Simulation summary

According to DFT-PBE, Sb substituting for Sn in half-Heusler ScAuSn (space group F-43m) (1 in 8) (remark: doubtful: it includes the strain energy of another functional's geometry) has an energy of substitution of 0.36 eV.
According to DFT-PBEsol, Ce substituting for In in corundum-type In2O3 (space group R-3c) (12.5% Ce) (remark: doubtful) has a total magnetization of the cell of 0.467 μ_B and a max. atomic spin moment ms of 0.467 μ_B.